First-principles data

1. BaNi$_4$O$_8$ (R$\bar{3}$m, #166), $\mathrm{Mg_{Ni}}$ defect (site 2 of 2), 1/8 substitution: HSE06 (remark: doubtful: the cells may differ in a second way, such as a distortion that only some of them made, so their differences needn't come from the stated change) largest local magnetic moment (spin contribution) 0.875 μB
2. BaRhTeO6 (P312), (11-20) surface, 5.2 Å film: r²SCAN largest local magnetic moment (spin contribution) 0.429 μB
3. MgCdCoAs$_2$O$_8$ (P1, #1): HSEsol largest local magnetic moment (spin contribution) 2.724 μB
4. Pb$_3$TiO$_5$ (P2$_1$, #4), $\mathrm{Al_{Pb}}$ defect (site 2 of 3), 1/12 substitution: DSH (remark: doubtful: the result may have an error that comes from the set-up or the analysis) largest local magnetic moment (spin contribution) 0.099 μB
5. Li$_3$OsO$_4$ (C2/m, #12): HSE06 (remark: not the ground state) largest local magnetic moment (spin contribution) 1.605 μB
6. Be$_6$Mn$_8$Si$_6$O$_{24}$SeS (P23, #195): TASK (remark: not the ground state) largest local magnetic moment (spin contribution) 4.617 μB
7. eldfellite (NaFeS$_2$O$_8$): LDA (remark: not the ground state) largest local magnetic moment (spin contribution) 4.143 μB
8. MgCo$_2$BiO$_6$ (R3, #146), neutral $\mathrm{Co_{Mg}}$ defect, 40 atoms per supercell: r²SCAN+rVV10 largest local magnetic moment (spin contribution) 2.750 μB
9. CrSCl (Pmmn, #59): MS-B86bl largest local magnetic moment (spin contribution) 2.995 μB
10. wurtz-stannite Cu$_2$ZnSiS$_4$, $\mathrm{W_{Si}}$ defect, 1/4 substitution: r²SCAN (remark: doubtful: two programs disagree under PBEsol) largest local magnetic moment (spin contribution) 1.084 μB
11. MgCoO$_3$ (R$\bar{3}$, #148): optPBE-vdW largest local magnetic moment (spin contribution) 0.689 μB
12. FrAt (Pm-3m), neutral At vacancy, 32-atom cell: HSE06 largest local magnetic moment (spin contribution) 0.005 μB
13. RbEuS$_2$ (R$\bar{3}$m, #166), (11$\bar{2}$0) slab, film 4.1 angstroms in thickness: HISS (remark: doubtful: the result may have an error that comes from the set-up or the analysis) largest local magnetic moment (spin contribution) 6.065 μB
14. Ni3Se4O10Cl2 (C2/m): r²SCAN (remark: not the ground state) largest local magnetic moment (spin contribution) 1.678 μB
15. TaMo$_2$CrN$_2$ (P4mm, #99): HSE06 (remark: doubtful) largest local magnetic moment (spin contribution) 2.745 μB
16. Cs$_2$CrF$_6$ (Fm$\bar{3}$m, #225), (110) slab, film 12.6 angstroms in thickness: HSE06 largest local magnetic moment (spin contribution) 1.938 μB